First-principles data

LaSiO (space group R-3m) / DFT (PBEsol) / strong-absorption onset (α = 10 μm⁻¹) 1.361 eV / reflectance R at λ = 589 nm 38.36 % / index of refraction at 589 nm 3.796 / imaginary part of the refractive index at 589 nm 1.278 / index of refraction at 193 nm 1.688 / imaginary part of the refractive index at 193 nm 1.928